Calculated properties

AlSbO3 [R3m] by GGA-PBEsol → heat of formation -2.13 eV per atom
monoclinic Al$_{2}$GaInSbAs$_{3}$ [Cm] by PET-OMAD-S (machine-learned potential) → heat of formation -0.26 eV per atom
Cd2Si2PSb3 [C2] by r²SCAN → heat of formation -0.04 eV per atom
Pt5CdP [P4/mmm] by PET-OMat-S (machine-learned potential) → heat of formation -0.35 eV per atom
trigonal Sn$_{2}$BaTe$_{3}$ [P$\bar{3}$m1] by GGA-PBEsol → heat of formation -0.74 eV per atom
monoclinic ordered PtSe$_{1.5}$S$_{0.5}$ [P2/m] by HSE06+D3(BJ) (remark: doubtful: it includes the strain energy of another functional's geometry) → heat of formation -0.38 eV per atom
hexagonal InAl$_{2}$P$_{3}$ [P6$_{3}$22] by DFT-LDA → heat of formation -0.20 eV per atom
tetragonal Al$_{2}$Ni$_{4}$TiSc [P4/mmm] by MACE-MPA-0 (machine-learned potential) → heat of formation -0.63 eV per atom
tetragonal Mo$_{2}$ZrB$_{2}$ [I4/mmm] by SevenNet-0 (machine-learned potential) → heat of formation -0.45 eV per atom
tetragonal MgBaAsBr [P4/nmm] by PET-MAD-S 1.6 (machine-learned potential) → heat of formation -1.61 eV per atom
rhombohedral SrCsP [R$\bar{3}$m] by PET-OMat-S (machine-learned potential) → heat of formation -0.43 eV per atom
orthorhombic ordered Ta$_{0.5}$Nb$_{0.5}$Sb [Pmm2] by r2SCAN-L (remark: doubtful: it includes the strain energy of another functional's geometry) → heat of formation -0.06 eV per atom